First-principles data

DD-PBE0 on HSE06 geometries run on AlN, Ca-on-Al substitution adjacent to a missing N atom, charge +1, spin 1/2, about Cs symmetry, nucleus: N with 4 Al at 1.85 to 1.93 Å, 1.85 Å from the atom with the most spin, mean of 2 alike finished: isotropic ¹⁴N hfcc = 4.92 MHz, ¹⁴N anisotropic hyperfine constant b (A∥ = a + 2b) = 1.05 MHz, ¹⁴N quadrupole coupling constant e²qQ/h = 0.57 MHz, atomic spin population (Voronoi partitioning) = 0.020 electrons
PBEsol on HSE06 geometries run on c-BN, O-on-N substitution adjacent to a missing B atom, charge -1, spin 1/2, about Cs symmetry, nucleus: N with 4 B at 1.56 to 1.59 Å, 2.44 Å from the atom with the most spin finished: isotropic ¹⁴N hfcc = 5.34 MHz, ¹⁴N anisotropic hyperfine constant b (A∥ = a + 2b) = 1.94 MHz, ¹⁴N quadrupole coupling constant e²qQ/h = 0.06 MHz, atomic spin population (Voronoi partitioning) = 0.031 electrons
r2SCAN on HSE06 geometries run on Si2N2O (Cmc21), B on Si's site next to N on O's site, charge -1, spin 1/2, about C1 symmetry, nucleus: N with 1 B at 1.60 Å and 2 Si at 1.70 to 1.71 Å, 2.43 Å from the atom with the most spin (remark: in a test radical the isotropic part was over 25% off the all-electron value) finished: isotropic ¹⁴N hfcc = 16.7 MHz, ¹⁴N anisotropic hyperfine constant b (A∥ = a + 2b) = 3.68 MHz
DFT-HSE06 run on β-Si3N4 (P63/m), interstitial Ag, charge -2, spin 1/2, about Cs symmetry, nucleus: N with 4 Si at 1.75 to 1.93 Å, 1.92 Å from the atom with the most spin (remark: this charge is never the stable one) finished: isotropic ¹⁴N hfcc = 7.12 MHz, ¹⁴N anisotropic hyperfine constant b (A∥ = a + 2b) = 4.41 MHz, ¹⁴N quadrupole coupling constant e²qQ/h = -1.15 MHz, η_EFG = 0.62, atomic spin population (Voronoi partitioning) = 0.086 electrons, local s-channel spin population (PAW-sphere projection) = 0.003 electrons